1. CH3CH* decomposition to CH2CH* + H* on the Si termination of C49-TiSi2(021) in the a < c < b cell setting: rev-vdW-DF2 (remark: not checked against measurements) ΔE_rxn (species adsorbed separately) -0.17 eV
2. a 4-layer stack of WS2 in AbA BcB CbC BcB stacking, sites lettered from the bottom, anions in capitals: r2SCAN+rVV10 (remark: not checked against measurements) mean on-site electrostatic potential of layer 2 with respect to that of layer 1 (layers labeled from the bottom) -47.0 mV, transferred electron density Δn from layer 1 (lower) to layer 2 (upper) 1.62 ×10¹² cm⁻², mean on-site electrostatic potential of layer 3 with respect to that of layer 2 (layers labeled from the bottom) -0.6 mV, transferred electron density Δn from layer 2 (lower) to layer 3 (upper) -0.02 ×10¹² cm⁻², mean on-site electrostatic potential of layer 4 with respect to that of layer 3 (layers labeled from the bottom) -6.9 mV, transferred electron density Δn from layer 3 (lower) to layer 4 (upper) 0.06 ×10¹² cm⁻²
3. a-InGaZnO4 (cooling rate 3 K/ps), O atom (bonded to 1 In and 2 Ga; 3.81 Å from the defect) at interstitial H (charge -1; as a hydroxyl; nearest metals Ga at 2.4 Å, In at 2.7 Å, Ga at 2.7 Å, In at 2.9 Å and Ga at 3.2 Å): r²SCAN (remark: such values missed their lab check; a learned potential made the glass; it may ionize in a larger cell; metals trap two of the electrons, and in HSE06 such forms are almost never as stable as charge +1) oxygen-17 quadrupolar coupling C_Q 5.45 MHz, asymmetry parameter of the nuclear quadrupole interaction 0.86
4. clean AlAs(110), reaction As2(g) → As2* (adsorption of a growth species), 1.36 nm² cell: HSE06-D3(BJ)//r2SCAN+rVV10 (remark: not checked against measurements) adsorption energy E_ads (negative if bound) -1.83 eV
5. a-InGaZnO (In:Ga:Zn = 3:1:2), O atom (bonded to 2 In and 2 Zn; 2.52 Å from the defect) at an O vacancy (charge +2; the missing O was bonded to 3 In and 1 Zn; nearest metals In at 2.4 Å, In at 2.5 Å, In at 2.6 Å, Zn at 2.8 Å and In at 3.5 Å): r²SCAN (remark: such values missed their lab check; a learned potential made the glass) oxygen-17 quadrupolar coupling C_Q -2.45 MHz, asymmetry parameter of the nuclear quadrupole interaction 0.35
6. atomic O adsorbed on hydroxylated hexagonal La2O3(0001), with 10.0 OH per nm², at an adsorbate coverage of 0.83 per square nanometre: rev-vdW-DF2//r2SCAN+rVV10 (remark: not checked against measurements; one of several forms of this termination; the surface is metastable, as it has a lower form; a bond of the surface opens) adsorption energy, defined as E(adsorbate/surface) − E(surface) − E(free adsorbate) -1.87 eV, E(adsorbate/surface) − E(surface) − ½E(O2) 1.21 eV
7. bare Cu(111), (2,4-dimethylpentadienyl)(ethylcyclopentadienyl)ruthenium adsorbed, 0.88 nm² cell: r2SCAN+rVV10 (remark: crowded by its periodic images) minimum interatomic distance between H of the adsorbed molecule and Cu of the substrate surface 2.24 Å, net Bader charge of the adsorbed molecule -0.02 e
8. gas-phase reaction BCl3(SMe2) → BCl3 + Me2S: a collision-limit estimate on CCSD(T)//PBE0-D3(BJ) (remark: not checked against measurements; at the collision or kT/h limit) log10(k∞,max/s⁻¹) at 400 °C 13.1
9. amorphous In-Ga-Zn oxide (In:Ga:Zn = 1:3:6), Zn atom (bonded to 5 O; 3.81 Å from the defect) at an O vacancy holding one H (charge +1; as H on metal; the missing O was bonded to 1 In, 1 Ga and 2 Zn; nearest metals Ga at 1.9 Å, Zn at 2.0 Å, Zn at 2.4 Å, In at 2.8 Å and Zn at 3.6 Å): r²SCAN (remark: not checked against measurements; a learned potential made the glass; without the cell's charged background, about 0.2 eV higher per unit of positive charge; with the core hole its sign may differ) Zn 1s BE shift (initial state only) vs. mean Zn BE of the defect-free film -0.07 eV, Zn 1s binding energy shift without final-state effects, relative to the same atom in the absence of the defect 0.02 eV
10. La3TlC (Pm-3m), r2SCAN structure: r2SCAN + spin-orbit coupling + Boltzmann transport with a constant mean free path (remark: the same calculation in r2SCAN missed its lab check) low-field Hall coefficient R_0 at T = 295 K 5.67 ×10⁻¹⁰ m³/C
11. CH3CH2OH* on Co(0001): detailed balance with unit sticking on optB88-vdW//rev-vdW-DF2 (remark: the same calculation in rev-vdW-DF2 missed its lab check on binding energies) log10(k_des/s⁻¹) at 200 °C 9.4, log10(k_des/s⁻¹) at 300 °C 10.5, log10(k_des/s⁻¹) at 400 °C 11.2
12. BCl3 adsorbed on the clean GaAs(110) surface, molecular adsorbate, areal density 0.74 nm⁻²: HSE06-D3//r2SCAN+rVV10 (remark: the same calculation in r2SCAN+rVV10 missed its lab check) adsorption energy, defined as E(adsorbate/surface) − E(surface) − E(free adsorbate) -1.29 eV